transition-state theory on HSE06-D3(BJ)//r2SCAN+rVV10 predicts that the reaction [C7H17NO2Si]H* + MoO2Cl2 → [C7H17NO2Si]MoO2Cl* + HCl at a full inhibitor layer of (3-aminopropyl)triethoxysilane (bound by APTES + H* → SiC7H18NO2* + C2H6O; 1.4 per nm²), less one molecule per cell, on amorphous SiO2 with 4.1 OH per nm² (1.45 nm² cell, gas at 10 Pa) (remark: not checked against measurements; one patch of a glass that a learned potential made; the slab has a lower form; with estimated vibrations) has an Arrhenius parameter E_a for the rate constant from the adsorbed state at 400 °C of 1.33 eV, a log10 of the rate constant from the adsorbed state in s⁻¹ at 400 °C of 4.0, a log10 of the reverse rate constant in s⁻¹ at 400 °C of 11.5, a −k_B d ln k_des/d(1/T) of the gaseous product at 400 °C of 0.26 eV, a log10 of the rate coefficient for desorption of the gaseous product in s⁻¹ at 400 °C of 13.0 and a log10 of the reactive sticking probability at 400 °C of -5.2.
transition-state theory on ωB97M-V//r2SCAN+rVV10 predicts that the reaction C4H7O2* + H2 → nPrCOOH + H* at a full inhibitor layer of butanoic acid (bound by nPrCOOH + NH2* → C4H7O2* + NH3; 4.3 per nm²) on amorphous Si3N4 film surface with NH2 and NH site densities of 4.3 and 4.3 nm⁻², respectively (in-plane cell area 1.16 nm², pressure of the gas 10 Pa) (remark: r2SCAN+rVV10 missed its lab check on layers' densities and losses; its edge-sharing tetrahedra may be unusually reactive; one patch of a glass that a learned potential made; the slab has a lower form) has an Arrhenius parameter E_a for the rate constant from the adsorbed state at 250 °C of 2.11 eV, a log10 of the rate constant from the adsorbed state in s⁻¹ at 250 °C of -10.5, a log10 of the reverse rate constant in s⁻¹ at 250 °C of -1.7, a −k_B d ln k_des/d(1/T) of the gaseous product at 250 °C of 0.75 eV, a log10 of the rate coefficient for desorption of the gaseous product in s⁻¹ at 250 °C of 10.4 and a log10 of the reactive sticking probability at 250 °C of -23.2.